Computed values

| Crystal | Space group | Case | Method | Remark | Result |
|---|---|---|---|---|---|
| Ga-doped Si with a doping level of 10^19.85 cm⁻³ and a growth temperature of 1200 °C | - | - | HSE (25% exact exchange in Si, 33% in Ge) defect energies with mass action | in holes, at the solubility limit | log₁₀(doping limit/cm⁻³) 20.06 |
| NbN on nitride planes Al·Al·Al·Al·Al·Al·Al·Al on GaN at +0% strain, In in channel plane 4 | - | - | PBE | planes in order from the GaN | sheet density 23.4 10¹²/cm²; average barrier height 1.60 eV; smallest buckling amplitude among the nitride planes 0.58 Å; depth of the confined electron gas 7.87 Å; sub-band splitting 0.999 eV |
| La2Sc2Sn2C(001) surface | I4/mmm, no. 139 | - | PET-MAD | - | adsorption energy of intact N2 from a machine-learned potential, with geometries optimized by the same potential -0.09 eV |
| CaSiAs2 | I-42d, no. 122 | - | DFT-r2SCAN | - | net spin moment 0.00 Bohr magnetons per atom |
| K2YInO4 | P2/m, no. 10 | start: r²SCAN | G₀W₀@r2SCAN | - | G0W0-corrected r2SCAN minimum direct band gap 4.91 eV; minimum direct gap minus fundamental gap from G0W0 on top of r2SCAN 0.20 eV |
| H–Si5–H film strained by −1.5% at a sheet hole density of 8 × 10¹² cm⁻² | - | - | DFT-r2SCAN | - | band gap change due to the Stark effect -56 meV |
| F on a 3-fold site next to a pair of Sc atoms in a 2.3 nm HfO2 film over a 1 nm SiO2 interfacial layer with a +0.2 V dipole layer | - | - | DFT-HSE06 | - | BE 0.874 eV |
| Ba4Pd9Ag4(0001) surface | R-3m, no. 166 | - | DFT-r2SCAN | - | electron work function 1.69 eV |